glassy tantalum hafnium oxide (Hf/(Ta+Hf) = 0.48)
functional: r²SCAN+rVV10
remark: a learned potential made the glass
density (d): 8.468 g/cm³
elastic modulus (E): 115 GPa
avg. CN of cations: 6.03
mean bond distance: 2.039 Å
energy of formation ΔEf: -3.33 eV/atom

amorphous W59Cu41
functional: r²SCAN
remark: a learned potential made the glass
density (d): 15.41 g/cm³
CN_avg: 12.4
mean bond distance: 2.741 Å
energy of formation ΔEf: 0.435 eV/atom